Computed values

Formula; Symmetry; System; Functional; Result
CaCdBe2F8; I-4; (1 0 3) surface; DFT-r2SCAN; surface energy γ 0.65 J m-2
CaSnTe2; P4/nmm; H in an interstitial position (H_i); r2SCAN, against HSE06's band edges; "E_C − E_D 0.62 eV; deepest defect transition level, from the nearer of the VBM and CBM 0.31 eV; E_A − E_V 0.31 eV; formation energy of H_i⁺ at the VBM 1.61 eV"